| crystal | symmetry | case | theory | result |
|---|---|---|---|---|
| Ti<sub>4</sub>C<sub>3</sub>N(11-20) surface | R-3m | 6.0 Å thick | r²SCAN | work function 3.48 eV |
| Hf3C2N | Immm | (001) surface, 19.4 Å film | GGA-PBEsol | mean distance to the nearest neighbour 2.244 Å; distance between the film's outermost nuclei 17.74 Å; shortest distance between two atoms 2.153 Å |
| TiSi2 | - | (001) film, about 8 Å thick, with Ta for the outermost Ti | SCAN | work function 4.22 eV |
| Os<sub>2</sub>P<sub>2</sub>NCl(010) surface | Pc | 11.2 Å thick | LDA | calculated band gap 0.00 eV |